Simulation summary

Task: estimate the binary-encounter-Bethe (BEB) theory on G0W0 levels//ωB97X-D3(BJ) result for gaseous Rh(acac)(C4H6) (name: (acetylacetonato)(butadiene)rhodium) (remark: not checked against measurements).
Answer: total ionization cross section at an incident electron energy of 8 eV 0.0547 Å², total ionization cross section at an incident electron energy of 10 eV 1.29 Å², total ionization cross section at an incident electron energy of 12 eV 3.04 Å², total ionization cross section at an incident electron energy of 15 eV 6.57 Å², total ionization cross section at an incident electron energy of 20 eV 13.7 Å² and total ionization cross section at an incident electron energy of 30 eV 24.0 Å²

Task: estimate the binary-encounter-Bethe (BEB) theory on Hartree-Fock orbitals with an ωB97M-V threshold result for gaseous VHEt3 (name: triethylhydridovanadium) (remark: not checked against measurements).
Answer: total ionization cross section at an incident electron energy of 8 eV 0.0467 Å², total ionization cross section at an incident electron energy of 10 eV 0.226 Å², total ionization cross section at an incident electron energy of 12 eV 0.874 Å², total ionization cross section at an incident electron energy of 15 eV 2.68 Å², total ionization cross section at an incident electron energy of 20 eV 7.28 Å² and total ionization cross section at an incident electron energy of 30 eV 14.0 Å²

Q: What does binary-encounter-Bethe (BEB) theory on G0W0 levels//ωB97X-D3(BJ) give for gaseous Mo(O2CH) (name: (formato)molybdenum) (remark: not checked against measurements)?
A: The total ionization cross section at an incident electron energy of 8 eV is 0.0518 Å², the total ionization cross section at an incident electron energy of 10 eV is 0.605 Å², the total ionization cross section at an incident electron energy of 12 eV is 1.49 Å², the total ionization cross section at an incident electron energy of 15 eV is 3.03 Å², the total ionization cross section at an incident electron energy of 20 eV is 5.41 Å² and the total ionization cross section at an incident electron energy of 30 eV is 8.56 Å².

Task: estimate the binary-encounter-Bethe (BEB) theory on G0W0 levels//ωB97X-D3(BJ) result for gaseous CoCp(CNMe) (name: (cyclopentadienyl)(methyl isocyanide)cobalt) (remark: not checked against measurements).
Answer: total ionization cross section at an incident electron energy of 8 eV 0.408 Å², total ionization cross section at an incident electron energy of 10 eV 1.44 Å², total ionization cross section at an incident electron energy of 12 eV 2.47 Å², total ionization cross section at an incident electron energy of 15 eV 4.94 Å², total ionization cross section at an incident electron energy of 20 eV 9.53 Å² and total ionization cross section at an incident electron energy of 30 eV 16.5 Å²

Q: What does binary-encounter-Bethe (BEB) theory on G0W0 levels//ωB97X-D3(BJ) give for gaseous SiCpH2 (name: (cyclopentadienyl)dihydridosilicon) (remark: not checked against measurements)?
A: The total ionization cross section at an incident electron energy of 8 eV is 0.0188 Å², the total ionization cross section at an incident electron energy of 10 eV is 0.560 Å², the total ionization cross section at an incident electron energy of 12 eV is 1.47 Å², the total ionization cross section at an incident electron energy of 15 eV is 3.53 Å², the total ionization cross section at an incident electron energy of 20 eV is 7.25 Å² and the total ionization cross section at an incident electron energy of 30 eV is 12.5 Å².

Q: What does binary-encounter-Bethe (BEB) theory on G0W0 levels//ωB97X-D3(BJ) give for gaseous V(NEtMe)4 (name: tetrakis(ethylmethylamido)vanadium) (remark: not checked against measurements)?
A: The total ionization cross section at an incident electron energy of 8 eV is 0.218 Å², the total ionization cross section at an incident electron energy of 10 eV is 1.62 Å², the total ionization cross section at an incident electron energy of 12 eV is 3.50 Å², the total ionization cross section at an incident electron energy of 15 eV is 8.74 Å², the total ionization cross section at an incident electron energy of 20 eV is 20.3 Å² and the total ionization cross section at an incident electron energy of 30 eV is 36.7 Å².

Task: estimate the binary-encounter-Bethe (BEB) theory on Hartree-Fock orbitals with an ωB97M-V threshold result for gaseous Ir(dmae)2 (name: bis(2-dimethylaminoethoxo)iridium) (remark: not checked against measurements; its ionization threshold is unsure).
Answer: total ionization cross section at an incident electron energy of 8 eV 0.248 Å²

Q: What does binary-encounter-Bethe (BEB) theory on G0W0 levels//ωB97X-D3(BJ) give for gaseous V(NHMe)4 (name: tetrakis(methylamido)vanadium) (remark: not checked against measurements)?
A: The total ionization cross section at an incident electron energy of 8 eV is 0.0259 Å², the total ionization cross section at an incident electron energy of 10 eV is 0.989 Å², the total ionization cross section at an incident electron energy of 12 eV is 2.42 Å², the total ionization cross section at an incident electron energy of 15 eV is 5.39 Å², the total ionization cross section at an incident electron energy of 20 eV is 11.6 Å² and the total ionization cross section at an incident electron energy of 30 eV is 20.3 Å².